DFT results

* Pd5SnTe2 (I4/mmm), sheet, 1 layer: r²SCAN+D3(BJ)-ATM+SOC E_f -0.4 eV atom⁻¹
* Mn2Pd6Ag (C2/m), (100) surface, 8.2 Å film: DFT-PBEsol (remark: not the ground state) density of states N(E) averaged over approximately E_F ± 0.2 eV 0.875 states/eV per atom, DOS spin polarization near E_F 6.80 %, maximum atom-resolved spin moment 4.141 Bohr magnetons